Within r2SCAN-D4//ωB97X-D3(BJ), the gas-phase protolysis Ta(OH)2Br3 + H2O → Ta(OH)3Br2 + HBr (remark: the same calculation in ωB97M-V missed its lab check on activation energies; a lower saddle may exist) is found to have a transition-state enthalpy at 298 K (relative to the separated reactants, singlet path, step 1 of 2) of -14.3 kJ/mol.
the gas-phase Cl/N(CH₃)₂ exchange between WCl₆ and Al(N(CH₃)₂)3 yielding W(N(CH₃)₂)Cl₅ and Al(N(CH₃)₂)2Cl was studied in r2SCAN-D4//ωB97X-D3(BJ) (ωB97X-V for some structures) (remark: not checked against measurements), where its transition-state enthalpy at 298 K (relative to the separated reactants, singlet path, step 1 of 2) equals -21.9 kJ/mol.
the gas-phase ligand exchange Co(Me-amd)2 + Al(CH3)3 → Co(Me-amd)(CH3) + Al(Me-amd)(CH3)2 (Me-amd: N,N'-dimethylacetamidinate) was studied in ωB97M-V//ωB97X-D3(BJ) (remark: not checked against measurements), where its transition-state enthalpy at 298 K (relative to the separated reactants, quartet path, step 2 of 2) equals -77.7 kJ/mol.
Within ωB97M-V//ωB97X-D3(BJ), the gas-phase ligand exchange Ir(acac)(cod) + AlCl3 → Ir(cod)Cl + Al(acac)Cl2 (acac: acetylacetonate, cod: 1,5-cyclooctadiene) (remark: not checked against measurements; a lower saddle may exist) is found to have a transition-state enthalpy at 298 K (relative to the separated reactants, singlet path, step 2 of 2) of -136.6 kJ/mol.
Within r2SCAN-D4//ωB97X-D3(BJ), the ligand redistribution In(CH₃)₃(g) + TiCl₄(g) → In(CH₃)₂Cl(g) + Ti(CH₃)Cl₃(g) (remark: not checked against measurements; part of the path wasn't followed, so the barrier may be higher) is found to have a transition-state enthalpy at 298 K (relative to the separated reactants, singlet path) of -0.9 kJ/mol.
Within PBE0-D3(BJ)//ωB97X-D3(BJ), the reaction of Ir(CH₃O)F₅ with CH₃OH to form Ir(CH₃O)₂F₄ and HF in the gas phase (remark: the same calculation in ωB97M-V missed its lab check on activation energies; one step's saddle wasn't found in DFT; strong spin-orbit coupling is left out) is found to have a transition-state enthalpy at 298 K (relative to the separated reactants, quartet path, step 2 of 2) of 81.1 kJ/mol.
the gas-phase silylation Ni(Me-amd)2 + Si2H6 → Ni(Me-amd)(SiH3) + SiH3N(C(CH3)(NCH3))(CH3) (Me-amd: N,N'-dimethylacetamidinate) was studied in PBE0-D3(BJ)//ωB97X-D3(BJ) (remark: not checked against measurements; spin-contaminated; a far lower saddle may exist), where its transition-state enthalpy at 298 K (relative to the separated reactants, singlet path, step 2 of 2) equals 22.9 kJ/mol.
Within PW6B95-D3(BJ)//ωB97X-D3(BJ) (ωB97X-V for some structures), the gas-phase ligand exchange W((CH3)3CN)2(N(CH3)2)2 + AlH3 → WH((CH3)3CN)2(N(CH3)2) + AlH2(N(CH3)2) (remark: not checked against measurements) is found to have a transition-state enthalpy at 298 K (relative to the separated reactants, singlet path, step 2 of 2) of -108.5 kJ/mol.
Within ωB97M-V//ωB97X-D3(BJ), the gas-phase ligand exchange NbCp(CO)4 + Al(CH3)3 → Nb(CH3)(CO)4 + Al(CH3)2Cp (remark: not checked against measurements; the saddle lies below the separated products; part of the path wasn't followed, so the barrier may be higher) is found to have a transition-state enthalpy at 298 K (relative to the separated reactants, singlet path) of 161.5 kJ/mol.
Within r2SCAN-D4//ωB97X-D3(BJ), the ligand redistribution WH₃Cl₂(g) + AlH₃(g) → WH₄Cl(g) + AlH₂Cl(g) (remark: not checked against measurements; one step's saddle wasn't found in DFT; part of the path wasn't followed, so the barrier may be higher; strong spin-orbit coupling is left out) is found to have a transition-state enthalpy at 298 K (relative to the separated reactants, doublet path, step 1 of 2) of -144.8 kJ/mol.
Within ωB97M-V//ωB97X-D3(BJ) (ωB97X-V for some structures), the gas-phase ligand exchange CoCp2 + Al(CH3)3 → Co(CH3)Cp + Al(CH3)2Cp (remark: not checked against measurements; spin-contaminated) is found to have a transition-state enthalpy at 298 K (relative to the separated reactants, doublet path, step 2 of 2) of 70.4 kJ/mol.
Within CCSD(T)//ωB97X-D3(BJ), the gas-phase ligand exchange RuH2Cl2 + SiH4 → RuH3Cl + SiH3Cl (remark: not checked against measurements; DFT didn't confirm the whole path; its basis overbinds saddles with such heavy atoms, so the barrier is probably too low) is found to have a transition-state enthalpy at 298 K (relative to the separated reactants, singlet path, step 2 of 2) of 11.5 kJ/mol.